* α-quartz silica, S$_{O}$-F$_{i}$ pair, C1 geometry, q = 0: HSE06 at r2SCAN's lattice F-Si bond distance at the defect site 1.594 Å